scalar-relativistic r2SCAN predicts that an isolated system of one neutral yttrium atom and one neutral hafnium atom (spin-polarized (unrestricted), lowest state found) (remark: spin-contaminated, so the true ground state's may differ) has a N↑ − N↓ at 2.4 Å separation of 3.
HSE06 on r2SCAN geometries gives an In atom (bonded to 4 O and 1 H; to 5 O without the defect; 2.04 Å from the defect) at an O vacancy holding one H (charge +1; as H on metal; the missing O was bonded to 1 In and 3 Zn; nearest metals Zn at 1.9 Å, Zn at 2.0 Å, In at 2.0 Å, Zn at 2.8 Å and Zn at 3.3 Å) in glassy InGaZnO4 (remark: such values missed their lab check, which had only other elements; a learned potential made the glass; includes a lasting rearrangement of the glass) a ¹¹⁵In C_Q of 231 MHz.
ωB97M-V//ωB97X-D3(BJ) predicts that the unimolecular decomposition of SOF2(g) to SOF(g) and F(g) (remark: not checked against measurements) has a D_0 of 4.01 eV.
rev-vdW-DF2//r2SCAN+rVV10 predicts that the reaction C2F3O2* + H* → CHF3 + CO2* at a full inhibitor layer of CF3COOH (bound by CF3COOH + NH2* → C2O2F3* + NH3; 3.4 per nm²) on amorphous Si3N4, surface groups: 4.3 NH2/nm² + 4.3 NH/nm² (1.16 nm² supercell) (remark: r2SCAN+rVV10 missed its lab check on layers' densities and losses; its edge-sharing tetrahedra may be unusually reactive; one patch of a glass that a learned potential made; the slab has a lower form) has an activation energy E_a of 2.76 eV, an energy of reaction to the adsorbed products of -0.36 eV, an E_rxn, separated final state of 0.04 eV and a by-product desorption energy of 0.40 eV.